DFT (r2SCAN) gives the point defect C_i in Sc4In2O9 (#165) an Eb of one added C atom of -5.70 eV, a partial atomic volume of a single added C atom of 13.9 Å^3 and a M_tot(host cell + one C atom) − M_tot(host cell) of 0.00 Bohr magnetons.
DFT (r2SCAN) gives the point defect C_i in Sc4As3Te (#65) an Eb of one added C atom of -3.17 eV, a partial atomic volume of a single added C atom of 13.4 Å^3 and a M_tot(host cell + one C atom) − M_tot(host cell) of 0.00 Bohr magnetons.
DFT (r2SCAN) gives the point defect C_i in La4Ni3Rh (#25) an Eb of one added C atom of -0.51 eV, a partial atomic volume of a single added C atom of 5.5 Å^3 and a M_tot(host cell + one C atom) − M_tot(host cell) of 0.00 Bohr magnetons.
DFT (r2SCAN) gives the point defect C_i in Mn3Sn2Ge (#191) an Eb of one added C atom of -2.65 eV, a partial atomic volume of a single added C atom of 12.0 Å^3 and a M_tot(host cell + one C atom) − M_tot(host cell) of -0.12 Bohr magnetons.
DFT (r2SCAN) gives the point defect C_i in D03 Ta3W an Eb of one added C atom of 0.72 eV, a partial atomic volume of a single added C atom of 8.0 Å^3 and a M_tot(host cell + one C atom) − M_tot(host cell) of 0.00 Bohr magnetons.
DFT (r2SCAN) predicts that the point defect C_i in MoPt3Si4 (#62) has an Eb of one added C atom of -2.33 eV, a partial atomic volume of a single added C atom of 10.4 Å^3 and a M_tot(host cell + one C atom) − M_tot(host cell) of 0.00 Bohr magnetons.
DFT (r2SCAN) predicts that interstitial C in GdInO3 (P63cm) (remark: with one O atom pushed out of its site) has an Eb of one added C atom of -5.07 eV and a partial atomic volume of a single added C atom of 8.0 Å^3.
DFT (r2SCAN) gives the point defect C_i in Mn5GeSi2 (#38) an Eb of one added C atom of -0.22 eV, a partial atomic volume of a single added C atom of -1.9 Å^3 and a M_tot(host cell + one C atom) − M_tot(host cell) of -2.3 Bohr magnetons.
DFT (r2SCAN) predicts that the point defect C_i in CoGaSn (#216) has an Eb of one added C atom of -2.36 eV, a partial atomic volume of a single added C atom of 13.7 Å^3 and a M_tot(host cell + one C atom) − M_tot(host cell) of 0.00 Bohr magnetons.
DFT (r2SCAN) gives interstitial C in Fe9Co7 (Pm-3m) an Eb of one added C atom of -2.18 eV, a partial atomic volume of a single added C atom of 7.7 Å^3 and a M_tot(host cell + one C atom) − M_tot(host cell) of -1.47 Bohr magnetons.
DFT (r2SCAN) predicts that the point defect C_i in Hf3Zn3N (#227) has an Eb of one added C atom of 1.73 eV, a partial atomic volume of a single added C atom of 5.3 Å^3 and a M_tot(host cell + one C atom) − M_tot(host cell) of 2.44 Bohr magnetons.
DFT (r2SCAN) gives the point defect C_i in Zr8C4O (#115) an Eb of one added C atom of 2.51 eV, a partial atomic volume of a single added C atom of 1.2 Å^3 and a M_tot(host cell + one C atom) − M_tot(host cell) of 0.00 Bohr magnetons.